{"compound": "Nb2ZrHf3N6", "space_group": "P3m1, No. 156", "system": "neutral V_{Nb} center (site 1 of 2), supercell of 36 atoms", "method": "DFT (PBE)", "mean outward NN displacement Δr around the defect [Å]": 0.019, "maximum atomic displacement in the host lattice [Å]": 0.090}
{"compound": "Ti2HfN3(10-10)", "space_group": "P-3m1, No. 164", "system": "5.3 Å thin film", "method": "DFT (PBEsol)", "E_vac − EF [eV]": 4.1}
{"compound": "ZrTi2N3", "space_group": "P-3m1", "system": "(10-10) surface, 8.0 Å film", "method": "r2SCAN+rVV10", "DOS near EF (about ±0.2 eV) [states/eV per atom]": 0.448}
{"compound": "Co2Sb", "space_group": "P4/nmm", "system": "(100) surface, 3.7 Å film", "method": "DFT (PBEsol)", "average nearest-neighbour interatomic distance [Å]": 2.390, "geometric slab thickness excluding atomic radii [Å]": 2.988, "minimum distance between any two atoms [Å]": 2.265}
{"compound": "Al4ZnAg2Pd(010)", "space_group": "Amm2, No. 38", "system": "4.5 Å thin film", "method": "DFT (PBE)", "DOS near EF (about ±0.2 eV) [states/eV per atom]": 0.503}
{"compound": "HgCd5S3Te3", "space_group": "P3m1, No. 156", "method": "RPBE", "computed HOMO-LUMO gap [eV]": 0.000}
{"compound": "SiGeN2O", "space_group": "Cc, No. 9", "method": "WC", "remark": "doubtful", "hole conductivity effective mass (directional harmonic mean) [m_0]": 5.002}
{"compound": "niobium(V) oxide(010)", "space_group": "Pmmn, No. 59", "system": "12.9 Å thin film", "method": "DFT (PBE)", "valence band maximum below the vacuum level [eV]": 5.8, "expt.": "Nb2O5 (phase not stated): ionisation energy 7.79 eV"}
{"compound": "wurtzite ZnSe", "space_group": "P63mc", "method": "DFT (PBEsol)", "computed VBM–CBM gap [eV]": 1.1, "expt.": "band gap 2.8 eV (wurtzite, 0 K, direct)"}
{"compound": "Al2In3NAs4", "space_group": "R3m, No. 160", "method": "DFT (PBEsol)", "remark": "without LO-TO splitting", "top zone-centre optical mode [cm-1]": 501}
{"compound": "In2GaAl3N6", "space_group": "Cm", "system": "Zr substituting for In (site 1 of 2), 1 in 6", "method": "DFT (PBEsol)", "unit cell dimension a [Å]": 12.04, "b [Å]": 3.247, "cell parameter along the c axis [Å]": 7.754, "average distance from the dopant site to its 4 nearest neighbors [Å]": 2.069, "relative variation of the volume per atom [%]": 0.725}
{"compound": "ruthenium", "system": "(10-10) surface slab, approx. thickness 9 Å, Mo instead of the outermost Ru", "method": "DFT-LDA", "E_vac − EF [eV]": 4.5}